1. wurtzite zinc(II) oxide, complex of a Cu substitutional on Zn and a Sn substitutional on Zn (CuZn–SnZn), lowest-energy configuration for each charge state: HSE06 (remark: not checked against measurements) lowest principal elastic dipole moment at charge +2 and E<sub>F</sub> = E<sub>v</sub> (positive sign: defect expands the lattice) 8.6 eV, elastic dipole tensor, middle principal component, q = +2, E<sub>F</sub> at VBM, positive if the defect expands the lattice 11.5 eV, P<sub>max</sub>(q = +2, E<sub>F</sub> = E<sub>VBM</sub>), largest eigenvalue of the elastic dipole tensor (positive = expansion) 12.7 eV